monoclinic Y₄CTe (C2/c) by DFT (r2SCAN) → saturation magnetisation μ_0M_s 0.018 T, degree of spin polarisation at the Fermi energy 21 %
Y3Rh4P4 (Immm) by DFT (r2SCAN) → real permittivity ε′ at 633 nm 6.8, absorptive part ε_2 of the complex permittivity for 633 nm light 17
RaMn2O(PO4)2 (C2) by r2SCAN+U → theoretical energy gap 1.83 eV
cubic HfWCr₄ (F4̄3m) by DFT (r2SCAN) → average atomic basin volume of hafnium from Bader analysis 12.8 Å^3, average atomic basin volume of tungsten from Bader analysis 19.2 Å^3, average atomic basin volume of chromium from Bader analysis 12.6 Å^3
SrTbCuSe3 (Cmcm) by DFT (r2SCAN) → E(VB) − E(VB−1) 0.00 eV
monoclinic LiAg₂US₄ (P2/m) by DFT (r2SCAN) → magnetization M 0.00 μB per atom
rhombohedral La₆RhIrIn₂ (R3̄) by DFT (r2SCAN) → V/N 33.3 Å³/atom
monoclinic Cs₄(HSeO₄)₂(H₃AsO₄)(SeO₄) (P2₁) by r2SCAN shifted to the HSE06 gap → long-wavelength limit of the optical refractive index n_∞ 1.60, optical permittivity ε_opt 2.56, n at 589 nm 1.61, long-wavelength birefringence 0.031, birefringence (λ = 589 nm) 0.033, Abbe value 59